Computed values

At the r²SCAN level, Y2Pt3Cu (P63/mmc) shows a reflectance at a wavelength of 450 nm of 62 %, a reflectance at a wavelength of 550 nm of 57 %, a reflectance at a wavelength of 633 nm of 54 % and a reflectance at a wavelength of 650 nm of 54 %.
At the r²SCAN level, Sc6MgAl5 (#65) shows a reflectance at a wavelength of 450 nm of 55 %, a reflectance at a wavelength of 550 nm of 60 %, a reflectance at a wavelength of 633 nm of 61 % and a reflectance at a wavelength of 650 nm of 61 %.
According to r²SCAN, HfRhAu2 (#63) has a reflectance at a wavelength of 450 nm of 56 %, a reflectance at a wavelength of 550 nm of 56 %, a reflectance at a wavelength of 633 nm of 52 % and a reflectance at a wavelength of 650 nm of 52 %.
According to r²SCAN, MnCo2AuN (#123) has a reflectance at a wavelength of 450 nm of 50 %, a reflectance at a wavelength of 550 nm of 49 %, a reflectance at a wavelength of 633 nm of 50 % and a reflectance at a wavelength of 650 nm of 51 %.
At the r²SCAN level, ZrRu6P4 (P-6m2) shows a reflectance at a wavelength of 450 nm of 56 %, a reflectance at a wavelength of 550 nm of 52 %, a reflectance at a wavelength of 633 nm of 53 % and a reflectance at a wavelength of 650 nm of 54 %.
According to r²SCAN, HfTi2NiRh2Al3 (#38) has a reflectance at a wavelength of 450 nm of 55 %, a reflectance at a wavelength of 550 nm of 54 %, a reflectance at a wavelength of 633 nm of 55 % and a reflectance at a wavelength of 650 nm of 55 %.
At the r²SCAN level, Er2AlSi2 (Immm) shows a reflectance at a wavelength of 450 nm of 49 %, a reflectance at a wavelength of 550 nm of 50 %, a reflectance at a wavelength of 633 nm of 51 % and a reflectance at a wavelength of 650 nm of 52 %.
According to r²SCAN, RuIrPdPt (#99) has a reflectance at a wavelength of 450 nm of 73 %, a reflectance at a wavelength of 550 nm of 77 %, a reflectance at a wavelength of 633 nm of 81 % and a reflectance at a wavelength of 650 nm of 81 %.
According to r²SCAN, Ca3PdAg2 (P4/mmm) has a reflectance at a wavelength of 450 nm of 55 %, a reflectance at a wavelength of 550 nm of 70 %, a reflectance at a wavelength of 633 nm of 74 % and a reflectance at a wavelength of 650 nm of 74 %.
According to r²SCAN, Sr2Ag2Zn3 (#12) has a reflectance at a wavelength of 450 nm of 64 %, a reflectance at a wavelength of 550 nm of 67 %, a reflectance at a wavelength of 633 nm of 71 % and a reflectance at a wavelength of 650 nm of 72 %.
At the r²SCAN level, Ba3Cu2Zn (P4/mmm) shows a reflectance at a wavelength of 450 nm of 54 %, a reflectance at a wavelength of 550 nm of 37 %, a reflectance at a wavelength of 633 nm of 33 % and a reflectance at a wavelength of 650 nm of 37 %.
At the r²SCAN+rVV10 level, Y5AsTe5 (#12) shows a reflectance at a wavelength of 450 nm of 31 %, a reflectance at a wavelength of 550 nm of 24 %, a reflectance at a wavelength of 633 nm of 21 % and a reflectance at a wavelength of 650 nm of 21 %.